At the DFT (LDA) level, N_O (site 7 of 8) in Zr2MoWO10 (Cm) (10% N) shows a net spin magnetic moment per cell of 1 μB and a maximum atom-resolved spin moment of 0.389 μB.

According to DFT-PBE, Ge_Ga in In3GaP4 (R3m) (1 in 4) (remark: doubtful) has a net spin magnetic moment per cell of 0.262 μB and a maximum atom-resolved spin moment of 0.043 μB.

At the PBE0 level, Pb_Bi (6-fold site) in LaBi2FeO6 (R3) (1 in 8) shows a net spin magnetic moment per cell of 19 μB and a maximum atom-resolved spin moment of 4.202 μB.

At the DFT-PBE level, a neutral F vacancy in Rb2SnF6 (P-3) (27-atom cell) shows a net spin magnetic moment per cell of 1 μB and a maximum atom-resolved spin moment of 0.259 μB.